NbVO4 (niobium vanadium oxide) in #65 by GGA-PBEsol → average DOS within approximately ±0.4 eV of the Fermi level 0.539 states/eV per atom, spin polarization near the Fermi level 76.71 %, maximum spin magnetic moment on a single atom 1.487 μB
θ-Al2Cu in #140, (101) surface plane, 3.7 Å thick film by GGA-PBEsol → surface formation energy 1.35 J m⁻²